Calculated properties

[r2SCAN] EuAgCs₂Cl₆ (Fm3̄m): maximum magnetic moment on an individual atom = 6.27 μB, volume magnetization μ_0M = 0.22 T, energy change from FM to the most stable non-FM ordering = 3 meV per magnetic atom
[r2SCAN+rVV10] CdCu₂O₄ (C2/m): maximum magnetic moment on an individual atom = 0.99 μB, volume magnetization μ_0M = 0.00 T, energy change from FM to the most stable non-FM ordering = -15 meV per magnetic atom
[PBE] Zn3Mn5O8 (C2): maximum magnetic moment on an individual atom = 3.76 μB, volume magnetization μ_0M = 0.29 T, magnitude of the spin polarisation P at the Fermi energy = 83 %, energy change from FM to the most stable non-FM ordering = -254 meV per magnetic atom
[r2SCAN] MnCuO₄ (C2/c): maximum magnetic moment on an individual atom = 0.66 μB, volume magnetization μ_0M = 0.00 T, magnitude of the spin polarisation P at the Fermi energy = 11 %
[r2SCAN] CrNaH₄ (P2₁/c): maximum magnetic moment on an individual atom = 2.11 μB, volume magnetization μ_0M = 0.00 T, energy change from FM to the most stable non-FM ordering = -120 meV per magnetic atom
[r2SCAN] cubic Laves phase Al₂Ce: maximum magnetic moment on an individual atom = 0.94 μB, magnitude of the spin polarisation P at the Fermi energy = 39 % [observed: ordered moment 0.89 μB (for Ce, maximum value in modulated-moment structure)]
[r2SCAN+U] Fe₄SiO₉PF (Cc): maximum magnetic moment on an individual atom = 3.93 μB, volume magnetization μ_0M = 0.00 T, energy change from FM to the most stable non-FM ordering = -68 meV per magnetic atom
[r2SCAN+U] MnCoCuF₆ (C2/c): maximum magnetic moment on an individual atom = 4.17 μB, volume magnetization μ_0M = 0.77 T, energy change from FM to the most stable non-FM ordering = -47 meV per magnetic atom
[r2SCAN+rVV10] TiPdF₆ (R3̄): maximum magnetic moment on an individual atom = 1.44 μB, volume magnetization μ_0M = 0.00 T, energy change from FM to the most stable non-FM ordering = -9 meV per magnetic atom
[r2SCAN] Mn₂NaSbSe (I4mm): maximum magnetic moment on an individual atom = 4.05 μB, volume magnetization μ_0M = 0.00 T, energy change from FM to the most stable non-FM ordering = -390 meV per magnetic atom
[r2SCAN+U+rVV10] Cr₂Ba₃O₈ (C2): maximum magnetic moment on an individual atom = 0.77 μB, volume magnetization μ_0M = 0.12 T, energy change from FM to the most stable non-FM ordering = 1 meV per magnetic atom
[r2SCAN+U] Mo₂Fe₅Na₃O₁₀ (P1̄): maximum magnetic moment on an individual atom = 3.97 μB, volume magnetization μ_0M = 0.00 T, energy change from FM to the most stable non-FM ordering = -27 meV per magnetic atom
[r2SCAN] FeNa₅S₄ (P2₁/m): maximum magnetic moment on an individual atom = 3.67 μB, volume magnetization μ_0M = 0.00 T, energy change from FM to the most stable non-FM ordering = -23 meV per magnetic atom
[r2SCAN+U] Co₃Sr₂O₈ (P1̄) (remark: the magnetic order is undecided): maximum magnetic moment on an individual atom = 0.92 μB, volume magnetization μ_0M = 0.00 T, energy change from FM to the most stable non-FM ordering = -5 meV per magnetic atom
[r2SCAN+rVV10] TiCrNaO₄ (P2₁/m): maximum magnetic moment on an individual atom = 2.35 μB, volume magnetization μ_0M = 0.00 T, energy change from FM to the most stable non-FM ordering = -16 meV per magnetic atom
[r2SCAN] RuCrCa₂O₆ (P2₁/c): maximum magnetic moment on an individual atom = 2.23 μB, volume magnetization μ_0M = 0.00 T, magnitude of the spin polarisation P at the Fermi energy = 0.0 %, energy change from FM to the most stable non-FM ordering = -88 meV per magnetic atom